First-principles data

With B2GP-PLYP-D3(BJ)//ωB97X-D3(BJ), we obtain for gaseous Ta(NMe2)⁻ (quartet, anion of: (dimethylamido)tantalum) (remark: the doublet is spin-contaminated, so the true gap may differ much) an electronic energy of the doublet relative to the quartet of 0.56 eV.

Calculations on gaseous IrHCl2⁺ (quartet, cation of: dichlorohydridoiridium) with PBE0-D3(BJ)//ωB97X-D3(BJ) (remark: the doublet is spin-contaminated, so the true gap may differ much) yield an electronic energy of the doublet relative to the quartet of 0.23 eV.

Calculations on gaseous Rh(MeCp)⁻ (quartet, anion of: (methylcyclopentadienyl)rhodium) with PBE0-D3(BJ)//ωB97X-D3(BJ) (remark: the doublet is spin-contaminated, so the true gap may differ much) yield an electronic energy of the doublet relative to the quartet of 0.35 eV.

Calculations on gaseous ZrCpF⁻ (quartet, anion of: (cyclopentadienyl)fluorozirconium) with ωB97M-V//ωB97X-D3(BJ) (remark: a ground state's spin is unsure) yield an electronic energy of the doublet relative to the quartet of -0.08 eV.

Calculations on gaseous Nb(O)Me⁻ (quartet, anion of: methyloxoniobium) with r²SCAN-D4//ωB97X-D3(BJ) (remark: the doublet is spin-contaminated, so the true gap may differ much; a ground state's spin is unsure) yield an electronic energy of the doublet relative to the quartet of 0.08 eV.

With PBE0-D3(BJ)//ωB97X-D3(BJ), we obtain for gaseous IrF⁺ (quartet, cation of: iridium monofluoride) (remark: the doublet is spin-contaminated, so the true gap may differ much) an electronic energy of the doublet relative to the quartet of 0.43 eV.

Calculations on gaseous Mo(acac)2⁻ (quartet, rearranged, anion of: bis(acetylacetonato)molybdenum) with B2GP-PLYP-D3(BJ)//ωB97X-D3(BJ) (remark: the doublet is spin-contaminated, so the true gap may differ much; a ground state's spin is unsure) yield an electronic energy of the doublet relative to the quartet of 0.04 eV.

With B2GP-PLYP-D3(BJ)//ωB97X-D3(BJ), we obtain for gaseous TaClBr2⁻ (quartet, anion of: dibromochlorotantalum) an electronic energy of the doublet relative to the quartet of 0.20 eV.

Calculations on gaseous Mo(EtCp)H2 (name: (ethylcyclopentadienyl)dihydridomolybdenum) with ωB97M-V//ωB97X-D3(BJ) yield an electronic energy of the doublet relative to the quartet of 0.19 eV.

Calculations on gaseous Mo(NMe2)3 (name: tris(dimethylamido)molybdenum) with ωB97M-V//ωB97X-D3(BJ) yield an electronic energy of the doublet relative to the quartet of 0.44 eV.

Calculations on gaseous CoCp(OH2)⁺ (quartet, cation of: aqua(cyclopentadienyl)cobalt) with PBE0-D3(BJ)//ωB97X-D3(BJ) (remark: the doublet is spin-contaminated, so the true gap may differ much) yield an electronic energy of the doublet relative to the quartet of 0.55 eV.

With r²SCAN-D4//ωB97X-D3(BJ), we obtain for gaseous Mo(allyl)2⁺ (quartet, cation of: bis(allyl)molybdenum) an electronic energy of the doublet relative to the quartet of 0.27 eV.